Simulation summary

crystal	case	theory	remark	result
non-crystalline SiO2 bearing 4.1 fluorine atoms per nm²	etch step (*O)SiF3 + HF(g) + NH3(g) → *OH + NH3(g) + SiF4(g) (HF breaking the last Si-O back bond, with NH3 as the proton's relay; once the site has reacted with 1 HF), at the Si that starts bonded to F at 1.56, F at 1.57, F at 1.57 and O at 1.61 Å, whose 1.61 Å bond breaks, 1.45 nm² cell	HSE06-D3(BJ)//r²SCAN+rVV10 with a CCSD(T) cluster correction	not checked against measurements; a lower adsorbed state, with the proton already passed, may exist; one patch of a glass that a learned potential made; one site of one small amorphous model; the surface is metastable, as it has a lower form	co-adsorption energy of both molecules before reaction (negative if bound) -1.04 eV
Si(111), with one H on each top Si atom	etch step (*Si)GeHCl2 + HF(g) + H2O(g) → *SiH + GeHCl2F(g) + H2O(g) (HF breaking the last Ge-Si back bond, with H2O as the proton's relay), 1.15 nm² cell	RPBE//r²SCAN+rVV10	not checked against measurements	co-adsorption energy of both molecules before reaction (negative if bound) -0.34 eV; reaction energy (from the separated reactants to the separated products) -0.37 eV; reaction energy (from the separated reactants to the adsorbed products, before desorption) -0.20 eV; desorption energy of both gaseous products -0.17 eV
β-Si3N4(0001) with 6.0 NH2 and 6.0 NH per nm²	reaction N-Hf(NMe2)3* + NH3 + NH3 → N-Hf(NH2)(NMe2)2* + HNMe2 + NH3 (co-reactant's ligand exchange; following N-H* + Hf(NMe2)4 → N-Hf(NMe2)3* + HNMe2; the grafted Hf is bonded to one NH and one NH2 of the surface), 1.50 nm² cell	ωB97M-V//r²SCAN+rVV10	not checked against measurements	co-adsorption energy of both molecules before reaction (negative if bound) -1.05 eV; reaction energy (from the separated reactants to the separated products) 0.23 eV; reaction energy (from the separated reactants to the separated products, at the best site found) -0.04 eV; reaction energy (from the separated reactants to the adsorbed products, before desorption) -0.50 eV; desorption energy of both gaseous products 0.73 eV
(2×1)-reconstructed Si0.5Ge0.5(100) surface with each dimer atom terminated by one hydrogen atom	etch step (*Si)Si(OH)3 + H2O(g) + H2O(g) → *SiH + H2O(g) + Si(OH)4(g) (H2O breaking the last Si-Si back bond, with a second H2O as the proton's relay; once the site has reacted with 2 H2O), at the Si that starts bonded to O at 1.63, O at 1.64, O at 1.65 and Si at 2.36 Å, whose 2.36 Å bond breaks, 1.22 nm² cell	r²SCAN+rVV10	not checked against measurements; one random arrangement of the alloy	co-adsorption energy of both molecules before reaction (negative if bound) -1.04 eV